Hf6Al4Na2RbN13 (space group #164) | r2SCAN+rVV10 | shear modulus G 100 GPa | elastic modulus (E) 248 GPa
Ga6CdMg16PbAg8S32 (space group #111) | r2SCANh | ΔEf -1.12 eV per atom
Fe5V(PO4)6 (space group R3) | r2SCAN+U | calculated bandgap energy 0.87 eV
BiSc (space group #194) | r2SCAN+rVV10 | volumetric mass density 7.73 g cm⁻³ | energy relative to competing phases -187 meV atom⁻¹ | atomization energy per atom 4.24 eV per atom | total density of states (TDOS) at EF 0.20 per eV per atom
AgCu6O8 (space group Pmn21) | r²SCAN | bulk elastic modulus 99 GPa
Zn2BiLi3O6 (space group #12), neutral oxygen monovacancy (VO) | r2SCAN+rVV10 with the RPA's correction | O vacancy formation energy with RPA correction 2.16 eV
SrO2 (space group #15) | r²SCAN | shear modulus G 31 GPa | elastic modulus (E) 82 GPa
Ti2Ge2N (space group #194) | r²SCAN | area-weighted mean surface energy from the Wulff construction 1.11 J/m² | area fraction of the dominant facet family in the Wulff shape 59 % | particle flatness (Wulff model) 1 | particle elongation (Gibbs–Wulff construction) 1.04 | particle sphericity from the Wulff construction 0.88 | energy of formation for a particle 5 nanometres in size -0.809 eV per atom
(10-13) Ga4YCa surface (space group #191) | r²SCAN | work function φ 3.59 eV
(100) Bi15RuSc32Sb16 surface (space group #221) | r²SCAN (remark: on the Sc8RuBi6Sb side of (100)) | dissociative adsorption barrier of gas-phase N2 (r2SCAN) 0.00 eV
TaTi4Te4 (space group #87) | r²SCAN | volumetric mass density 6.95 g cm⁻³ | energy relative to competing phases -18 meV atom⁻¹ | atomization energy per atom 4.72 eV per atom
BaIn2Te2Se2 (space group Pnma), elements: metals | r2SCAN+rVV10 | lowest antisite pair formation energy 1.55 eV
Co4Si3P (space group R3), (21-31) surface, no spin | r²SCAN | surface energy σ 1.52 J/m²
V2AgO6 (space group #2), species: CO, start: crystal | r2SCAN+U (remark: the crystal is unstable) | energy release (−ΔE) on reactive uptake of CO 3.72 eV per molecule
VCuK2Se4 (space group #70) | evGW0 | calculated bandgap energy 2.29 eV
Cs7GeAs7S15 (space group P1) | r2SCAN+rVV10 | volumetric mass density 3.52 g cm⁻³ | energy relative to competing phases 39 meV atom⁻¹ | atomization energy per atom 3.34 eV per atom